Calculated properties

formula & symmetry & method & magnetic anisotropy constant K [MJ/m³] & magnetocrystalline energy [meV per magnetic atom] \\
\hline
MnPd5Cu4 & P4/mmm, #123 & r2SCAN + SOC & -0.11 & -0.092 \\